* Ge (Fd-3m), N on Ge's site at the extrinsic stacking fault on (111), charge +1, relative to its site in the bulk: PBEsol on rescaled r2SCAN geometries (VASP) (remark: not checked against measurements) segregation energy in a cubic-stacked layer 1.2 Å from the fault centre -0.002 eV, E$_{seg}$ (hexagonal stacking, 2.0 Å from the fault midplane) -0.030 eV, segregation energy in a cubic-stacked layer 5.3 Å from the fault centre -0.025 eV